Compound & Symmetry & System & Theory & Result \\
\hline
BaSrCa4SeTe5 & C2/m & 2 + 2 superlattice & HSE06 & mean bond length at the Sr site for 6-fold coordination 3.274 Å; mean bond length at the Ba site for 6-fold coordination 3.361 Å \\
MgZnC & P4/nmm, No. 129 & (1+1) SL & r²SCAN & heat of formation 0.3 eV atom⁻¹ \\
PbSeS & P2/m & 1 + 1 superlattice & GW (G0W0 from HSE06) & theoretical energy band gap 1.1 eV \\
Pt4CuAuIn2 & P4/mmm, No. 123 & (1+1) SL & r²SCAN & average volume per atom 16 Å^3/atom \\
Ti2W2Co2CuAg & Pm, No. 6 & (1+1) SL & BEEF-vdW & density of states within about 0.4 eV of the Fermi energy 0.824 states/eV per atom \\
BaSrOTe & Pma2, No. 28 & (2+2) SL & MACE-MPA-0+D3(BJ) (machine-learned potential) & average volume per atom 29 Å^3/atom \\
ordered RbIn0.5Ga0.5AsH & P3m1, No. 156 & (1+1) SL & PET-OMAD-S (machine-learned potential) & heat of formation -0.3 eV atom⁻¹ \\
CaPd2SnSi & I4mm, No. 107 & - & PBEsol & heat of formation -0.7 eV atom⁻¹ \\
InAl2NP2 & P3m1 & - & r²SCAN & average volume per atom 19 Å^3/atom \\
ZrSnS4 & I-4, No. 82 & - & PBEsol & electron effective mass m* 0.67 mₑ \\
Sr2Ca2NiCo3 & Pmm2, No. 25 & (1+1) SL & BEEF-vdW & density of states within about 0.4 eV of the Fermi energy 0.979 states/eV per atom; electron spin polarization in an energy window around EF -46.27 %; maximum spin magnetic moment on a single atom 1.029 Bohr magnetons \\
Ta2Pd & I4/mcm, No. 140 & - & SCAN & heat of formation -0.1 eV atom⁻¹ \\